one added water molecule (whole or as two hydroxyls) in amorphous InGaZnO4 of low density (5.24 g/cm³), mean over sites beside voids, Fermi level at the conduction band minimum, against water vapour by HSE06 (relaxed in HSE06) (remark: a learned potential made the glass; not checked against measurements, and a related check on crystals missed; without dispersion) -> formation energy (charge 0, as two hydroxyls) -1.03 eV, formation energy (charge 0, as a whole molecule) -0.75 eV
COOH adsorbed on Cl-precovered Mo(110) with 8.9 Cl atoms per nm², cell cross-section 1.12 nm^2 by r²SCAN+rVV10//rev-vdW-DF2 (remark: the same calculation in rev-vdW-DF2 missed its lab check on clean surfaces; the layer rearranges into a higher form than its reference, and a lower one may exist) -> formation energy (against H2O(g), CH4(g) and H2(g)) 2.12 eV, change in adsorption energy from the clean surface (positive if weaker) 1.51 eV
Ru(tmm)(CO) adsorbed on Ru(0001), tmm: trimethylenemethane by RPBE//rev-vdW-DF2 (remark: the same calculation in rev-vdW-DF2 missed its lab check) -> formation energy (against Ru(s), CH4(g), H2O(g) and H2(g)) 6.37 eV
N atom adsorbed on Rh(111) at a F precoverage of 11.9 nm⁻², cell cross-section 1.01 nm^2 by r²SCAN+rVV10//rev-vdW-DF2 (remark: the same calculation in rev-vdW-DF2 missed its lab check on clean surfaces; the slab's lower magnetic state isn't used) -> formation energy (against NH3(g) and H2(g)) 1.39 eV, change in adsorption energy from the clean surface (positive if weaker) 1.05 eV